Calculations on a Be–O defect pair (BeC–OC) in diamond (carbon) (charge -1, spin 1/2, about Cs symmetry, nucleus: O with 2 C at 1.45 Å and 1 Be at 1.62 Å, part of the defect, 2.07 Å from the atom with the most spin) with DD-PBE0 on HSE06 geometries yield a ¹⁷O hyperfine coupling (A$_{xx}$ + A$_{yy}$ + A$_{zz}$)/3 of -175 MHz, an A$_{dip}$(¹⁷O) (A∥ = A$_{iso}$ + 2A_dip) of -14.5 MHz and a site spin magnetisation (Voronoi-cell integration) of 0.097 electrons. With rev-vdW-DF2, we obtain for atomic S on the Si/Ti-terminated C54-TiSi2(131) surface (axes chosen so that a < b < c, 1.4 sulfur atoms per square nanometre, energetically most favourable site) a lowest of the three vibrational frequencies of S (host atoms fixed) of 176 1/cm, a second lowest of the three S normal-mode frequencies in a rigid host of 196 1/cm and a frozen-host frequency of the hardest of the three vibrational modes of the sulfur atom of 342 1/cm. Calculations on *AlH(CH$_3$)$_2$ decomposition to *AlH(CH$_3$) + *CH$_3$ over the Al-terminated (100) facet of RuAl already covered by 22.3 Ru adatoms per nm² (cell cross-section 1.07 nm^2) with harmonic transition-state theory on rev-vdW-DF2 (remark: this method missed its lab check on clean surfaces' barriers; a bond is so stretched that an adsorbate may be little more than its pieces; the program warned about an electronic state; the surface itself rearranges; the layer rearranges into a lower form than its reference; the layer has a lower arrangement that the search missed; the layer is metastable; further bonds break past the saddle) yield a log₁₀(k_−1/s⁻¹), reverse step, per site with θ = 1 for each reacting adsorbate, T = 300 °C of 7.1. With rev-vdW-DF2, we obtain for the reaction Si3H8* → SiH3SiH2* + SiH3* on Si-terminated NiSi2(111) precovered with 1.7 PF3 per nm² (1.15 nm² cell) (remark: this method missed its lab check on clean surfaces' barriers; only an estimate, as no saddle converged) an activation energy from the adsorbed reactant of 0.82 eV and a ΔΔE_TS (covered − clean, each vs. gas phase) of -0.10 eV. Calculations on gaseous In(allyl)Me (name: (allyl)(methyl)indium) with G0W0@ωB97X-D3(BJ)//ωB97X-D3(BJ) (remark: not checked against measurements) yield an ionisation energy of occupied level 7, counted from the highest, degenerate levels grouped of 12.9 eV, an ionisation energy of occupied level 8, counted from the highest, degenerate levels grouped of 13.5 eV, an ionisation energy of occupied level 9, counted from the highest, degenerate levels grouped of 13.7 eV, an ionisation energy of occupied level 10, counted from the highest, degenerate levels grouped of 14.5 eV, an ionisation energy of occupied level 11, counted from the highest, degenerate levels grouped of 15.8 eV and an ionisation energy of occupied level 12, counted from the highest, degenerate levels grouped of 18.3 eV. With RPBE on r2SCAN geometries, we obtain for Y on Hf's site in HfC (Fm-3m) (remark: not checked against measurements) an Y impurity formation energy, referenced to bulk Y and bulk Hf of 2.02 eV. Calculations on brittle cleavage along a (111) sheet of Mn solutes occupying Cu lattice sites in Cu (copper) (Fm-3m) (Mn areal density 6.03 nm⁻², i.e. 1 per 3 in-plane primitive cells, uncharged cell, interlayer spacing 2.06 Å at the cut) with RPBE on rescaled r2SCAN geometries (remark: the same calculation in r2SCAN missed its lab check) yield a change in relaxed cleavage energy per manganese atom (energy of segregation from the crystal to the cleaved surface, negative means embrittlement) of 0.09 eV and a relative change in relaxed W$_{sep}$ vs. the pure crystal of 3.6 %. Calculations on the reaction Si-O + HCl → Si-Cl + H-O of one molecule with one Si-O bond in a-SiO_x with x = 1.5 (simulation cell: Si$_{44}$O$_{66}$) (at one 1.63 Å bond picked as typical, with the attacked Si bonded to 3 O and 1 Si, and the leaving O to 2 Si at an angle of 146° to the bond, before the molecule comes) with r2SCAN+rVV10 (remark: the glass is a bond-switching model) yield a Bader charge on the attacked Si atom of 2.58 e and a Bader charge q(O) of the leaving atom of -1.65 e. Calculations on the metal atom (of those within 4 Å) whose 1s level changes most at an O vacancy (charge +2) in amorphous Ga-Zn oxide (Ga:Zn = 1:1) with LAK on r2SCAN geometries (remark: such values missed their lab check; a learned potential made the glass; some sites include a lasting rearrangement of the glass) yield an average magnitude of C_Q(⁷¹Ga) over 9 such Ga sites of 36.2 MHz, a magnitude of the weakest ⁷¹Ga NMR quadrupolar coupling C_Q among 9 such Ga sites of 17.2 MHz, an absolute ⁷¹Ga C_Q (highest of 9 sites where that metal is Ga) of 60.9 MHz and a standard deviation (1σ) of the magnitude of the ⁷¹Ga quadrupolar coupling constant C_Q over 9 sites where that atom is Ga of 18.1 MHz. Calculations on an O atom (bonded to 3 In and 1 Zn; 3.07 Å from the defect) at an O vacancy (charge +2; the missing O was bonded to 3 In; nearest metals In at 2.1 Å, In at 2.5 Å, In at 2.8 Å, Zn at 3.0 Å and Zn at 3.3 Å) in amorphous In-Zn oxide (In:Zn = 2:1) with HSE06 on r2SCAN geometries (remark: such values missed their lab check; a learned potential made the glass; includes a lasting rearrangement of the glass) yield a nuclear quadrupole coupling constant C_Q of ¹⁷O of 5.35 MHz. With r2SCAN+rVV10 on rescaled r2SCAN geometries, we obtain for the Cl interstitial ($\mathrm{Cl_{i}}$) in CoSi (cobalt monosilicide) (P2$_1$3) (Cl$_2$ partial pressure of 1 bar, provided no compound precipitates) (remark: not checked against measurements; the small cell strains the interstitial, raising its energy) a base-10 logarithm of the solid solubility of chlorine at 100 °C in atoms per matrix atom of -124.3, a base-10 logarithm of the solid solubility of chlorine at 400 °C in atoms per matrix atom of -71.1 and a base-10 logarithm of the solid solubility of chlorine at 800 °C in atoms per matrix atom of -46.4. With HSE06, we obtain for a Fe–O defect pair (FeGa–ON) in α-gallium(III) nitride (lowest formation energy configuration for each q) (remark: not checked against measurements) a defect level E(+1/0) − E$_v$, hydrostatic strain with ΔV/V₀ = -1.5% of 1.940 eV, a defect level E(+1/0) − E$_v$, hydrostatic strain with ΔV/V₀ = +1.5% of 1.892 eV, a (+1/0) charge transition level above the VBM at -2% biaxial strain in the (001) plane of 1.883 eV, a (+1/0) charge transition level above the VBM at +2% biaxial strain in the (001) plane of 1.782 eV, an ε(+1/0) − E$_{VBM}$ for the lowest-energy orientation under [100] uniaxial stress at -1% strain of 1.882 eV and an ε(+1/0) − E$_{VBM}$ for the lowest-energy orientation under [100] uniaxial stress at +1% strain of 1.882 eV. Calculations on the reaction cyclo[C(CH2CH3)(Si)CHCHCHCH]* → (EtCp)* + Si* on Co/Si-terminated CoSi2(110) with harmonic transition-state theory on r2SCAN+rVV10//rev-vdW-DF2 (remark: the same calculation in rev-vdW-DF2 missed its lab check on barriers) yield a decadic logarithm of the forward rate coefficient in s⁻¹ at 200 °C of 4.8, a decadic logarithm of the forward rate coefficient in s⁻¹ at 300 °C of 6.2, a decadic logarithm of the forward rate coefficient in s⁻¹ at 400 °C of 7.2 and a log₁₀(k_−1/s⁻¹), reverse step, per site with θ = 1 for each reacting adsorbate, T = 300 °C of 5.3. With DD-PBE0 on HSE06 geometries, we obtain for Au on the Hf site (AuHf) in ordered Hf$_{0.5}$Zr$_{0.5}$O$_2$ (Pc) (polar orthorhombic phase, Hf and Zr in alternate (001) planes, charge 0, spin 1/2, about C1 symmetry, nucleus: O with 2 Hf at 2.04 to 2.12 Å and 1 Zr at 2.16 Å, 2.52 Å from the atom with the most spin) a ¹⁷O hyperfine coupling (A$_{xx}$ + A$_{yy}$ + A$_{zz}$)/3 of -10.2 MHz, an A$_{dip}$(¹⁷O) (A∥ = A$_{iso}$ + 2A_dip) of -9.22 MHz, an electric quadrupole interaction constant eQV_zz/h of O-17 of 1.41 MHz and a site spin magnetisation (Voronoi-cell integration) of 0.054 electrons. Calculations on the recoil ejection of Al(NH2) from the surface of (10-10) surface of AlN with one NH$_2$ bonded to each surface Al and one H bonded to each surface N (recoil: 17.25 eV to whole Al(NH$_2$), direction: outward normal, Al-N bonds to surface: 3, depth of group's Al below highest atom: 2.49 Å, cell: 0.93 nm², temperature: 0 K, one trajectory) with r2SCAN molecular dynamics yield a mag. moment on the Al(NH$_2$) (atomic spheres, 62.3 fs) of 0.26 Bohr magnetons, a mag. moment on the Al(NH$_2$) (atomic spheres, 78.66 fs) of 0.04 Bohr magnetons and a mag. moment on the Al(NH$_2$) (atomic spheres, 94.94 fs) of 0.00 Bohr magnetons. Calculations on N2 adsorbed on Ir(100) with RPBE//rev-vdW-DF2 (remark: the same calculation in rev-vdW-DF2 missed its lab check on binding energies) yield a ΔG of adsorption at 200 °C and a pressure of 10 Pa, harmonic adsorbate model of 0.82 eV, a ΔG of adsorption at 300 °C and a pressure of 10 Pa, harmonic adsorbate model of 1.03 eV and a ΔG of adsorption at 400 °C and a pressure of 10 Pa, harmonic adsorbate model of 1.25 eV. With HSE06, we obtain for S on Si's site with added H near the interface of SiO2 on Si(001) (4.0 Å into the Si from interface 1) (remark: one site in one model; this method missed its lab check) an isotropic Si-29 hyperfine coupling constant of the atom with the largest spin density, charge state 0 of -272.3 MHz. Calculations on the homogeneous gas-phase protolytic reaction between BH$_2$CH$_3$ and H$_2$ producing BH$_3$ and CH$_4$ with ωB97X-D3(BJ) yield a r_B–H (new bond in product 1) of 1.20 Å, a Mayer bond index for the B-H bond formed in the first product of 0.98, a Hirshfeld partial charge on the B atom of the first product of 0.18 e, a H-C bond length in the second product (bond formed by the reaction) of 1.10 Å and a Mayer bond order of the new H-C bond in the second product of 1.00. Calculations on Si on Hf's site in a stack of amorphous HfO$_2$ between TiN(001) electrodes (8.6×10¹³/cm² at interface 1, 3.1 Å from the electrode's outer plane in a-HfO$_2$, bonded to 1 N + 5 O) with LAK (remark: one site in one model; the defect moves or rebonds away from this site; includes a wider rearrangement of the stack; not checked against measurements) yield a defect formation energy at the Fermi level of the electrode, relative to Si and hcp Hf of 2.87 eV. With LAK with a full core hole on r2SCAN geometries, we obtain for an O atom (of a hydroxyl; neighbours Zn at 1.91 Å (which has 4 O), Zn at 2.01 Å (4 O), Zn at 2.09 Å (5 O); H at 0.993 Å; 0.99 Å from the defect) at interstitial H (charge +1; as a hydroxyl; nearest metals Ga at 2.3 Å, Zn at 2.4 Å, Zn at 2.4 Å, Ga at 2.7 Å and Zn at 2.7 Å) in amorphous In-Ga-Zn oxide (In:Ga:Zn = 1:3:2) (1 eV broadening, energy scale calibrated to ZnO's measured peak) (remark: such values missed their lab check; a learned potential made the glass) an O K-edge absorption threshold (taken at a cross-section of 0.25 Mb) of 533.99 eV, an O K-edge XAS intensity-weighted average energy (IWAE, 528–548 eV) of 540.06 eV, an energy position of peak 1 of 2 in the O K-edge X-ray absorption near-edge structure of 539.8 eV and an energy of the 2nd of 2 maxima in the oxygen K-edge X-ray absorption spectrum of 547.1 eV. Calculations on the SiH$_2$(GeH$_3$)-GeH$_3$ + H$_2$O$_2$ reaction in water (Si–Ge bond oxidation, cluster model of SiGe) (multistep oxidation in 1 M etchant with 2 extra explicit solvent waters) with ωB97M-V/C-PCM//B3LYP-D4 (remark: this method missed its lab check; ωB97M-V's barriers for Ge and SiGe are far above those from measured etch rates) yield an activation free energy at 25 °C (largest rise from the reactants or any earlier minimum) of 135.3 kJ/mol and a per-bond log10 TST rate (rate in s⁻¹) for 1 M etchant at T = 25 °C of -10.9. With B2GP-PLYP-D3(BJ)//ωB97X-D3(BJ), we obtain for the gas-phase DEA reaction PH$_2$(NiPr$_2$) + e⁻ → PH(NiPr$_2$) + H⁻ (remark: not checked against measurements) a thermochemical threshold at 0 K of 2.47 eV. With HSE06 on r2SCAN geometries, we obtain for an In atom (bonded to 6 O at 2.14 to 2.25 Å) in amorphous phase of In-Ga-Zn-O with 5:1:3 cation stoichiometry (undefected host, quenched structure no. 6) (remark: such values missed their lab check, which had only other elements; a learned potential made the glass) a ¹¹⁵In quadrupole coupling C_Q (eQV_zz/h) of 176 MHz. Calculations on an O–S defect pair (OP–SP) in zincblende indium(III) phosphide (charge +1, spin 1/2, about Cs symmetry, nucleus: In with 1 O at 2.31 Å and 3 P at 2.56 to 2.58 Å, 3.73 Å from the atom with the most spin) with PBEsol on HSE06 geometries (remark: this charge is never the stable one) yield a site spin magnetisation (Voronoi-cell integration) of 0.052 electrons.